| Compound | Symmetry | Functional | Mean atomic volume [Å3/atom] |
|---|---|---|---|
| Lu<sub>2</sub>N | No. 164 | MS-B86bl | 18.8 |